{"formula": "Mg2GeSiN4", "sg": "Pmn21", "case": "(010) surface, 11.4 Å film", "xc": "PBEsol+D3(BJ)", "ionization potential [eV]": 4.15}
{"formula": "hexagonal H₃O₃Y", "case": "(0001) slab, 3.5 Å film", "xc": "DFT (r2SCAN)", "ionization potential [eV]": 6.21}
{"formula": "Hf₂Se₆Sn", "case": "atomically thin sheet", "xc": "r2SCAN-L", "ionization potential [eV]": 6.00}
{"formula": "AlBiO₃", "case": "(001)-oriented slab, about 10 Å thick (on the ordered crystal's own axes), with Y for the outermost Bi", "xc": "DFT (LDA)", "ionization potential [eV]": 5.98}
{"formula": "rock-salt ZnO", "sg": "Fm-3m", "case": "(110) surface, 7.6 Å film", "measured": "ZnO (P63mc): ionisation energy 8 eV (approximate)", "xc": "DFT (r2SCAN)", "ionization potential [eV]": 5.03}
{"formula": "Al₂O₇Si₂", "sg": "C2/m", "case": "(0 1 0) slab, 8.1 Å film", "xc": "hybrid DFT (HSE06)", "ionization potential [eV]": 8.75}
{"formula": "Ca2NH", "sg": "R-3m", "case": "(11-20) surface, 14.1 Å film", "xc": "BEEF-vdW", "ionization potential [eV]": 3.25}
{"formula": "ordered MoS₁.₅Te₀.₅", "sg": "P2/m", "case": "atomically thin sheet, 3 layers", "xc": "HSE06+D3", "remark": "doubtful", "ionization potential [eV]": 5.86}
{"formula": "BeHgS2", "sg": "Pna21", "case": "(100) surface, 6.4 Å film", "xc": "hybrid DFT (HSE06)", "ionization potential [eV]": 6.73}
{"formula": "F₂O₆P₂Zr", "sg": "P-3m1", "case": "atomically thin sheet, 1 layer", "xc": "r2SCAN+D3(BJ)", "ionization potential [eV]": 8.30}
{"formula": "GaAl4P4As", "sg": "Cm", "case": "(010) surface, 3.9 Å film", "xc": "DFT (r2SCAN)", "ionization potential [eV]": 6.13}
{"formula": "In2TeS4", "sg": "I4/m", "case": "(100) surface, 10.9 Å film", "xc": "HLE17", "ionization potential [eV]": 7.51}
{"formula": "FLaO₄Te", "sg": "C2/m", "case": "(1 1 0) slab, 11.8 Å film", "xc": "DFT (LDA)", "ionization potential [eV]": 8.93}
{"formula": "K₂PbSeTe", "sg": "P2₁/m", "case": "(0 1 0) slab, 9.0 Å film", "xc": "DFT (r2SCAN)", "ionization potential [eV]": 3.93}
{"formula": "gamma′-GaSe", "sg": "R-3m", "case": "sheet, 3 layers", "measured": "GaSe (phase not stated): ionisation energy 5.4 eV", "xc": "r2SCAN+rVV10", "ionization potential [eV]": 5.52}
{"formula": "AuBaSbSe₃", "sg": "P2₁/m", "case": "(0 1 0) slab, 6.1 Å film", "xc": "DFT-PBEsol", "ionization potential [eV]": 4.48}
{"formula": "1T-tin disulfide", "case": "atomically thin sheet, 1 layer", "measured": "SnS2 (P-3m1): ionisation energy 6.44 eV (single crystal, 300 K, slight surface contamination, possible band bending, XPS)", "xc": "r2SCAN+D3(BJ)", "ionization potential [eV]": 7.09}
{"formula": "Pb₄Se₅Sn", "sg": "Immm", "case": "(1 0 0) slab, 4.3 Å film", "xc": "hybrid DFT (HSE06)", "ionization potential [eV]": 5.06}
{"formula": "cadmium selenide", "sg": "P4₂/mnm", "case": "(0 0 1) slab, 4.3 Å film", "measured": "CdSe (wurtzite, P63mc): ionisation energy 6.5 eV", "xc": "HSEsol", "ionization potential [eV]": 6.60}
{"formula": "Ba2NiF6", "case": "(0001) film, about 9 Å thick (on the ordered crystal's own axes), with Ca for the outermost Ba", "xc": "DFT (r2SCAN)", "ionization potential [eV]": 5.86}
{"formula": "CoPS", "sg": "P21/c", "case": "(010) surface, 5.3 Å film", "xc": "SG4", "ionization potential [eV]": 4.85}
{"formula": "H₆K₂Mn", "sg": "Fm-3m", "case": "(1 1 0) slab, 11.4 Å film", "xc": "hybrid DFT (HSE06)", "ionization potential [eV]": 6.41}
{"formula": "AlBi₂O₆Sc", "sg": "P2₁/c", "case": "(0 1 0) slab, 5.6 Å film", "xc": "hybrid DFT (HSE06)", "ionization potential [eV]": 5.90}
{"formula": "ordered Mg₀.₂₅Cd₀.₂₅Zn₀.₅O", "sg": "I-4m2", "case": "(1 0 0) slab, 8.8 Å film", "xc": "hybrid DFT (HSE06)", "ionization potential [eV]": 5.27}